Task: estimate the r²SCAN result for As₃Ga₅InP₃ (space group Pmm2).
Answer: calculated largest Eg near the Fermi energy 1.291 eV and calculated E_LUMO − E_HOMO 1.291 eV

Task: estimate the PBEsol result for the (10-10) surface of In₃Ir₂Mg₃Pt (space group P-62m) (6.6 Å film).
Answer: surface energy per unit area 1.33 J m⁻²

Task: estimate the r²SCAN result for a substitutional O impurity at the N site (site 2 of 4) in Al₂Ga₃InN₆ (space group Pmm2) (1 in 12).
Answer: lattice constant a 3.196 Å, unit cell dimension b 9.771 Å, length of lattice vector c 4.523 Å, doped-site bond distance d_avg, averaged over the 4 nearest neighbours 2.042 Å and relative change in mean atomic volume 0.979 %

Q: What does HISS give for a two-dimensional (2D) nanosheet of InS₃Sc (space group Cmc2₁) (1 layer)?
A: The calculated minimum direct band gap is 3.650 eV and the direction-averaged hole mass mh (harmonic mean) is 0.419 m₀.

Q: What does r²SCAN give for the (100) surface of tetragonal MnRh₂Sb (4.1 Å film)?
A: The workfunction is 4.28 eV.

Task: estimate the EAM (force field) result for Ni₅Pt₄ (space group C2/m).
Answer: bulk modulus B 209 GPa

Task: estimate the PET-MAD-S 1.6 (machine-learned potential) result for a neutral Pd-on-Zr antisite defect in PdSbZr (space group Pnma) (24-atom cell, from the pure elements).
Answer: formation energy 1.45 eV

Q: What does HSE06 give for a substitutional Pb impurity at the In site in AlAs₅Ga₂In₂ (space group I-4m2) (1 in 6)?
A: The calculated largest Eg near the Fermi energy is 0.574 eV and the calculated E_LUMO − E_HOMO is 0.000 eV.

Q: What does WC give for the (11-20) surface of C₂P₂Ti₃V (space group P3m1) (4.7 Å film)?
A: The electronic density of states near the Fermi level (within about 0.2 eV) is 0.549 states/eV per atom.

Q: What does HSE06 give for a substitutional Cd impurity at the Pd site (next to 2 Al, 7 Pd and 4 Sc) in AlPd₅Sc₂ (space group Pbam) (1 in 20) (remark: doubtful: it includes the strain energy of another functional's geometry)?
A: The energy of substitution is 2.32 eV.

Task: estimate the PET-OMat-S (machine-learned potential) result for CsSbSn (space group P6₃mc).
Answer: volume 43.0 Å³/atom

Task: estimate the PBEsol result for perovskite NaO₃Os.
Answer: volume 10.7 Å³/atom